Calculated properties

When Ga on Sn's site next to interstitial H in rutile SnO2 [P42/mnm] (charge +1, spin 1/2, about C1 symmetry, nucleus: Sn with 6 O at 2.06 to 2.07 Å, 4.77 Å from the atom with the most spin) is calculated with DD-PBE0 on HSE06 geometries (remark: the isotropic part lacks core polarization), the a_iso(¹¹⁹Sn) is 13.8 MHz and the anisotropic part (A∥ − a)/2 of the ¹¹⁹Sn hyperfine interaction is -0.83 MHz.